Computed values

Formula & Space group & System & Theory & Remark & Result \\
\hline
a-InGaO (In:Ga = 3:1) & - & In atom (bonded to 6 O; 2.47 Å from the defect) at interstitial H (charge -1; as a hydroxyl; nearest metals Ga at 2.5 Å, Ga at 2.5 Å, In at 2.5 Å, In at 2.6 Å and In at 2.7 Å) & r2SCAN & such values missed their lab check, which had only other elements; a learned potential made the glass; metals trap two of the electrons, and in HSE06 such forms are almost never as stable as charge +1; the sign means little, as η is near 1 & ¹¹⁵In C_Q -173 MHz; EFG asymmetry parameter η 0.97 \\
gas-phase DEA process e⁻ + Zr(SH) → Zr + SH⁻ & - & - & ωB97M-V//ωB97X-D3(BJ) & not checked against measurements; a ground state's spin is unsure; an atom's spin-orbit lowering may be too small; the neutral has a lower form & thermochemical threshold at 0 K 1.15 eV \\
amorphous In-Ga-Zn oxide (In:Ga:Zn = 1:1:2) & - & Zn atom (bonded to 4 O; 3.53 Å from the defect) at an O vacancy holding one H (charge +1; as H on metal; the missing O was bonded to 1 Ga and 2 Zn; nearest metals Ga at 1.8 Å, Zn at 2.0 Å, Zn at 2.5 Å, Zn at 3.5 Å and Zn at 3.7 Å) & r2SCAN & such values missed their lab check; a learned potential made the glass; the sign means little, as η is near 1 & ⁶⁷Zn quadrupolar coupling constant C_Q 24.4 MHz; EFG asymmetry parameter η 0.94 \\
a-InZnO (In:Zn = 1:3) & - & O atom (bonded to 1 In and 3 Zn; 3.94 Å from the defect) at an O vacancy holding one H (charge +1; as H on metal; the missing O was bonded to 1 In and 3 Zn; nearest metals Zn at 1.9 Å, In at 2.1 Å, Zn at 2.3 Å, Zn at 2.8 Å and Zn at 3.2 Å) & r2SCAN & not checked against measurements; a learned potential made the glass; without the cell's charged background, about 0.2 eV higher per unit of positive charge; with the core hole its sign may differ & initial-state ΔBE(O 1s) vs. the O mean in the defect-free film 0.02 eV; O 1s BE shift (initial state only, same atom, defective minus pristine) 0.01 eV \\
amorphous Al2O3 with 7.2 OH per nm², carrying the product of MoCl5 → MoCl4* + Cl* (with one of the surface's O pulled off it and onto the Mo in the product's settled form, so that the unit has no bond to the surface) & - & H2 adsorbed, simulation cell cross-section 1.11 nm² & transition-state theory on HSE06-D3(BJ)//r²SCAN+rVV10 & not checked against measurements; one patch of a glass that a learned potential made; the precursor's own reaction is doubtful; the slab has a lower form & log10 of the first-order rate constant for molecular desorption in s⁻¹ at 150 °C 12.0; log10 of the first-order rate constant for molecular desorption in s⁻¹ at 250 °C 12.0; log10 of the first-order rate constant for molecular desorption in s⁻¹ at 350 °C 12.0; log10 of the first-order rate constant for molecular desorption in s⁻¹ at 450 °C 11.9 \\
hydroxylated monoclinic HfO2(-111), with 2.3 terminal OH and 2.3 bridging OH per nm² & - & F atom (bonded to C; one of 3 alike) of intact adsorbed CF3COOH, coverage 0.76 per nm² & r²SCAN on r²SCAN+rVV10 geometries & at best metastable, as a reacted form is lower; a bond of the surface opens & F Bader charge (ground state) -0.66 e; atoms-in-molecules (AIM) charge on F with the core vacancy present and its charge counted 0.07 e; Bader electrons gained by the adsorbate upon core-hole creation (overestimates the charge transfer) 0.15; max–min spread in initial-state F 1s chemical shifts among like atoms 0.13 eV \\
(2×1)-reconstructed Si₀.₅Ge₀.₅(100) surface with each dimer atom capped by a single H & - & band of the bend of GeH bonded to Ge and two Si (2 modes per cell) at the reacting site after the step Si-H* + Hf(NMe2)4 → Si-Hf(NMe2)3* + HNMe2, supercell cross-section 1.2 nm² & PBEsol & not checked against measurements; one random arrangement of the alloy; the product may have lower forms; rough, from few k-points & IR band intensity per simulation cell (sum over both field directions parallel to the surface) 580 km/mol \\
diamond cubic Si & - & scandium interstitial, defect charge +1, total spin 1, approximate point group C3v & HSE06 & the ground state is unsure & summed spin population Σρ(Sc) 0.56 electrons; summed spin population Σρ(Si) 1.44 electrons \\
gaseous BH2OC(CH3)(CHC(CH3)(O)) & - & 10 Pa in 100 Pa of N2 & unimolecular rate theory on PBE0-D3(BJ) & the same calculation in ωB97M-V missed its lab check on main-group rates; faster routes may be missing & log10(k_max / s⁻¹) for total one-step unimolecular decomposition at 100 °C, with k_max an upper bound -16.0; log10(k_max / s⁻¹) for total one-step unimolecular decomposition at 200 °C, with k_max an upper bound -9.1; log10(k_max / s⁻¹) for total one-step unimolecular decomposition at 300 °C, with k_max an upper bound -4.6; log10(k_max / s⁻¹) for total one-step unimolecular decomposition at 400 °C, with k_max an upper bound -1.4; temperature for an upper-limit total one-step unimolecular decomposition rate of 0.01 s⁻¹ 380 °C \\
α-cristobalite SiO2(101) with 4.9 single silanols per nm² & - & reaction O-SiPh(OMe)2* + H2O → O-SiPh(OH)(OMe)* + MeOH (co-reactant's ligand exchange; following O-H* + SiPh(OMe)3 → O-SiPh(OMe)2* + MeOH; the grafted Si is bonded to one O of the surface), 1.63 nm² cell & rev-vdW-DF2//r²SCAN+rVV10 & r2SCAN+rVV10 missed its lab check on barriers; a higher saddle may lie on the way & activation energy from the adsorbed state 1.20 eV; TS energy vs. separated reactants 0.48 eV; reverse reaction barrier relative to the adsorbed product state 1.09 eV \\
Mo & No. 229 & tungsten on a molybdenum site at a coherent twin boundary (CTB) on (112) & r2SCAN & not checked against measurements & E_seg at the site nearest the fault plane, negative for binding 0.009 eV \\
O vacancy with 2 added H atoms near the amorphous Al₂O₃/amorphous InGa₃Zn₂O₈ interface & - & 0.4 Å deep in a-Al₂O₃, measured from interface 2 & r2SCAN & one site in one model; includes a wider rearrangement of the stack; a lower structure may be missing; not checked against measurements & binding energy of 2 H relative to free atoms (positive = bound), in charge state +2 before and after 4.95 eV \\
interstitial O in amorphous Ga-Zn oxide (Ga:Zn = 1:2) & - & at a site where it rests at charge 0 as a peroxide ion, with O bonded to Zn at 1.97 Å, Ga at 2.21 Å, Zn at 2.24 Å, and O bonded to Zn at 1.93 Å, Zn at 2.00 Å & HISS & a learned potential made the glass; not checked against measurements, and a related check on crystals missed; a single hole may be bound too weakly; one site in one model; includes a lasting rearrangement of the glass & (1−/2−) double acceptor level below the conduction band 1.94 eV; (1−/2−) double acceptor level above the valence band 1.75 eV \\
In-Ga-Zn oxide (amorphous, 1:3:6 metal atomic ratio) & - & O atom (bonded to 1 Ga and 3 Zn; 1.67 Å from the defect) at an O vacancy holding two H (charge +2; as one H on metal and a hydroxyl; the missing O was bonded to 1 Ga and 3 Zn; nearest metals Ga at 1.7 Å, Zn at 2.0 Å, Zn at 2.1 Å, Zn at 2.4 Å and Ga at 3.3 Å) & r2SCAN & not checked against measurements; a learned potential made the glass; includes a lasting rearrangement of the glass; without the cell's charged background, about 0.2 eV higher per unit of positive charge; with the core hole its sign may differ & initial-state ΔBE(O 1s) vs. the O mean in the defect-free film 1.26 eV; O 1s BE shift (initial state only, same atom, defective minus pristine) 1.17 eV \\
adsorbate-free Si(001)-2×1 with one As atom on the nearest crystallographically similar top site not bonded to the site & - & reaction SiH2Cl2(g) → SiHCl2* + H* (dissociative adsorption) at the two atoms of one dimer (bare Si and bare Si), periodic surface cell, 2.36 nm² & rev-vdW-DF2//r²SCAN+rVV10 & not checked against measurements & adsorption energy of the reactant before it reacts (negative values mean binding) -0.35 eV; reaction energy ΔE, separated reactants → product -2.22 eV \\
wurtzite AlN with Sr on 8.33% of the cation sites and Si on 8.33% of the cation sites & - & stress-free, one quasi-random Al40Sr4Si4N48 cell, single domain & HSE06 & not checked against measurements & elastic constant C11 336 GPa; elastic constant C12 127 GPa; elastic constant C13 110 GPa; elastic constant C33 336 GPa; elastic constant C44 100 GPa \\
pair of neutral Na and Cl atoms in vacuum & - & head-on approach along the lowest potential curve found, at the stated c.m. energy & scalar-relativistic MP2 & not checked against measurements & r_min at 1000 eV 0.383 Å; r_min at 3000 eV 0.2337 Å \\
reaction SiI* + H* → HI* + Si* on Si-terminated tetragonal MoSi2(112) precovered with 7.3 Si per nm² & - & cell cross-section 1.24 nm^2 & rev-vdW-DF2 & this method missed its lab check on clean surfaces' barriers; an adsorbed state may be short-lived; the surface itself rearranges; the layer rearranges into a lower form than its reference; the search may have missed a lower arrangement of the layer; only an estimate, as no saddle converged & E_a of the reverse step, with the products adsorbed apart as the reference 1.12 eV \\
bixbyite In₂O₃ & No. 206 & complex of germanium incorporated on the indium sublattice and nitrogen incorporated on the oxygen sublattice, charge +1, spin 1/2, on the In site with 6 O at a mean 2.18 Å, about C1 symmetry, nucleus: O with 1 Ge at 1.98 Å and 3 In at 2.26 to 2.29 Å, 2.64 Å from the atom with the most spin & r²SCAN on HSE06 geometries & this charge is never the stable one & ¹⁷O quadrupole coupling constant 3.40 MHz; Voronoi atomic spin population ρ 0.073 electrons \\
a-GaZnO (Ga:Zn = 5:1) & - & Ga atom (bonded to 4 O; 3.63 Å from the defect) at an O vacancy holding two H (charge +2; as one H on metal and a hydroxyl; the missing O was bonded to 2 Ga and 2 Zn; nearest metals Ga at 1.8 Å, Zn at 2.2 Å, Ga at 2.3 Å, Zn at 2.5 Å and Ga at 3.2 Å) & r2SCAN & not checked against measurements; a learned potential made the glass; without the cell's charged background, about 0.2 eV higher per unit of positive charge; with the core hole its sign may differ & initial-state ΔBE(Ga 1s) vs. the Ga mean in the defect-free film -0.11 eV; Ga 1s BE shift (initial state only, same atom, defective minus pristine) 0.27 eV \\
Ga & No. 63 & - & LAK & not checked against measurements; the lattice has imaginary phonons at 295 K in one or more functionals & ρ₀λ product along a (constant mean free path approximation) 8.76 ×10⁻¹⁶ Ω m²; resistivity–mean free path product for transport along b, constant-λ approximation 8.58 ×10⁻¹⁶ Ω m²; resistivity–mean free path product for transport along c, constant-λ approximation 5.65 ×10⁻¹⁶ Ω m²; product of bulk resistivity and electron mean free path, averaged over current directions, with constant mean free path 7.36 ×10⁻¹⁶ Ω m² \\
Si₂N₂O & No. 36 & complex of a nitrogen-on-oxygen antisite and a vacancy on the oxygen sublattice, charge state +1, Cs symmetry & HSE06 at r²SCAN's lattice & the structure may be metastable in r2SCAN & interatomic distance d_N–Si from the defect N, averaged over 2 adjacent Si atoms 1.605 Å \\
monoclinic ZrO₂ & - & migration of the N_O–V_O pair, path: the lowest for long-range travel within one plane, charge +1 & HSE06 & not checked against measurements & migration energy 2.23 eV \\
gas-phase EI fragmentation of Al(allyl) giving Al⁺ + allyl• + 2e⁻ & - & - & ωB97M-V//ωB97X-D3(BJ) & not checked against measurements & thermochemical threshold at 0 K 8.41 eV \\